Computed values

Formula  Space group  System  Method  Remark  Result
AlB2-type CrB2  P6/mmm  (10-11) surface, 3.9 Å film  TM  doubtful: it includes the strain energy of another functional's geometry  specific surface energy 2.38 J m-2
trigonal Hf6ZrNbN8  P3m1  C atom occupying a N lattice site (C_N) (site 7 of 8), 12.5% C doping  r2SCAN+rVV10  -  DOS within ~0.4 eV of EF 0.242 states/eV per atom
Fe3InPb2  Cmmm  -  PBEsol  -  longitudinal sound velocity vl (polycrystalline) 3.844 km s⁻¹; transverse elastic wave velocity in the polycrystal 2.143 km s⁻¹; elastic Debye temperature θD 268.6 K
cubic ScMnFe4  F-43m  neutral antisite Fe on the Mn sublattice (Fe_Mn), 24-atom supercell  HSE06  -  DOS within ~0.4 eV of EF 0.568 states/eV per atom; near-EF spin polarization -64.79 %; net spin magnetisation per cell 53.56 Bohr magnetons; largest single-site spin moment (m_max) 4.049 Bohr magnetons